[DFT-HSE06] an O vacancy with added 2 Cl near the interface of SiO2 on Si(001) (model 2), 0.8 Å into the Si from interface 1 (remark: one site in one model): net magnetic moment (spin only) in charge state 0 = 0.00 μB
[DFT-HSE06] O-site N near the a-HfO2/a-InGa3Zn2O8 interface, mixed Ga/Hf coordination (2 Ga, 1 Hf), 1.5 Å inside a-InGa3Zn2O8 from interface 1 (remark: one site in one model): net magnetic moment (spin only) in charge state -1 = 0.00 μB, nearest-neighbour distance of the N atom (N–Ga), q = -1 = 1.854 Å, q_IAO(N), charge state -1 = -1.07 e
[DFT-HSE06] H_i near SiO2/4H-SiC on the polar (0001) and (0001̄) faces (model 3), 0.1 Å into the amorphous SiO2 from interface 2, the C face, (000-1), of 4H-SiC against SiO2, bonded to 1 C at charge +1, bonded to 1 Si at charge -1 (remark: one site in one model; its depth differs with its charge): net magnetic moment (spin only) in charge state -1 = 0.00 μB, nearest-neighbour distance of the H atom (H–Si), q = -1 = 1.500 Å, q_IAO(H), charge state -1 = -0.22 e
[DFT-HSE06] V_O + F near the interface of a-Hf0.5Zr0.5O2 on a-SiO2, distance from interface 1 into the amorphous Hf0.5Zr0.5O2: 0.3 Å (remark: one site in one model; its depth differs with its charge): net magnetic moment (spin only) in charge state -1 = 0.00 μB, nearest-neighbour distance of the F atom (F–Zr), q = -1 = 2.103 Å, q_IAO(F), charge state -1 = -0.48 e
[DFT-HSE06] regular Ge-Ge bond with an added O atom near the nitrided GeO2/Ge(001) interface, in the germanium, 1.1 Å away from interface 2 (remark: one site in one model): net magnetic moment (spin only) in charge state +1 = 1 μB, nearest-neighbour distance of the O atom (O–Ge), q = +1 = 1.733 Å, q_IAO(O), charge state +1 = -0.81 e, largest local magnetic moment by Hirshfeld analysis, on Ge, charge state +1 = 0.45 μB
[RPBE-D3(0) on r2SCAN+rVV10 geometries] one N atom on free-standing monolayer 1H-MoS2 with O in place of one S of the upper face, at its deepest site (remark: bonds of the sheet break open): net spin magnetisation = 1 μB
[DFT-HSE06] Si on Ga's site near the interface of Si3N4 on the polar faces of GaN, 4.0 Å into the GaN from interface 2, the N face, (000-1), of GaN against Si3N4, at a site bonded to 4 N (remark: one site in one model): net magnetic moment (spin only) in charge state +1 = 0.00 μB, nearest-neighbour distance of the Si atom (Si–N), q = +1 = 1.783 Å, q_IAO(Si), charge state +1 = 1.44 e
[DFT-HSE06] an Al vacancy near the interface of SiO2 on the polar faces of Al0.25Ga0.75N, 0.6 Å into the Al0.25Ga0.75N from interface 1, the metal face, (0001), of Al0.25Ga0.75N against SiO2, at a site bonded to 3 N + 1 O (remark: one site in one model; the defect moves or rebonds away from this site): net magnetic moment (spin only) in charge state +4 = 1 μB, shortest N–N internuclear distance across the vacancy with defect charge q = +4 = 1.09 Å, largest local magnetic moment by Hirshfeld analysis, on N, charge state +4 = 0.76 μB
[HSE06+D3(BJ)] O vacancy with added H near the interface of amorphous Al2O3 on SnO(001), distance from interface 1 into the amorphous Al2O3: 1.1 Å (remark: one site in one model): net magnetic moment (spin only) in charge state 0 = 1 μB, nearest-neighbour distance of the H atom (H–Al), q = 0 = 1.745 Å, q_IAO(H), charge state 0 = -0.24 e, largest local magnetic moment by Hirshfeld analysis, on Al, charge state 0 = 0.51 μB
[DFT-HSE06] O vacancy with 2 N in place of 2 O beside it near the interface of monoclinic HfO2(001) on amorphous SiO2, distance to interface 1 = 0.7 Å, in m-HfO2 (remark: one site in one model): net magnetic moment (spin only) in charge state 0 = 0.00 μB
[DFT-HSE06] Al vacancy near the heterointerface of Al0.5Ga0.5N grown pseudomorphically on GaN(0001), 1.0 Å into the Al0.5Ga0.5N from interface 2, the N-face (000-1) of GaN against Al0.5Ga0.5N, site bonded to 4 N (remark: one site in one model): net magnetic moment (spin only) in charge state -3 = 0.00 μB, shortest N–N internuclear distance across the vacancy with defect charge q = -3 = 3.54 Å
[DFT-HSE06] V_O near the Al2O3/GaAs(001) interface (Ga-terminated GaAs), 1.3 Å into the amorphous Al2O3 from interface 2, the lower cation-terminated (001) face of GaAs against Al2O3, at a site bonded to 2 Al + 1 Ga (remark: one site in one model): net magnetic moment (spin only) in charge state +2 = 0.00 μB, shortest Al–Al internuclear distance across the vacancy with defect charge q = +2 = 3.28 Å
[DFT-HSE06] silicon vacancy near the interface between SiO2 and Si0.75Ge0.25(001) strained to the Si lattice, at a depth of 7.8 Å in the Si0.75Ge0.25 from interface 1, with 1 Ge + 3 Si as nearest neighbors (remark: one site in one model): net magnetic moment (spin only) in charge state -1 = 1 μB, shortest Si–Si internuclear distance across the vacancy with defect charge q = -1 = 2.71 Å, largest local magnetic moment by Hirshfeld analysis, on Si, charge state -1 = 0.42 μB
[DFT-HSE06] silicon vacancy near the interface of SiO2 with the (001) surface of relaxed Si0.5Ge0.5, at a depth of 3.3 Å in the Si0.5Ge0.5 from interface 2, with 2 Ge + 2 Si as nearest neighbors (remark: one site in one model): net magnetic moment (spin only) in charge state -2 = 0.00 μB, shortest Ge–Ge internuclear distance across the vacancy with defect charge q = -2 = 2.69 Å
[DFT-HSE06] N dangling-bond site backed by two Si with F added, close to the Si3N4/polar-Al0.25Ga0.75N interfaces, depth 1.8 Å in a-Si3N4 from interface 2 with the N face (000-1) of Al0.25Ga0.75N (remark: one site in one model): net magnetic moment (spin only) in charge state -1 = 1 μB, nearest-neighbour distance of the F atom (F–N), q = -1 = 1.441 Å, q_IAO(F), charge state -1 = -0.23 e, largest local magnetic moment by Hirshfeld analysis, on Si, charge state -1 = 0.44 μB